GGA-PBEsol predicts that Cu5Cl3Br2 (space group Immm) (remark: doubtful: the gap is so narrow that the bands may be inverted) has an orientationally averaged effective hole mass (harmonic average) of 0.672 m₀.

SCAN predicts that CaAl2ZrO6 (space group R32) (remark: doubtful: it includes the strain energy of another functional's geometry) has an enthalpy of formation of -3.45 eV per atom.

GGA-PBE gives Ni3Y2Ge3Si2 (space group Ibam) an enthalpy of formation of -0.69 eV per atom.

r²SCAN gives Zn2PI (space group R-3m) a mean density of states in a window of roughly ±0.2 eV centred on EF of 0.181 states/eV per atom and an average vF of 5.618 10⁵ m/s.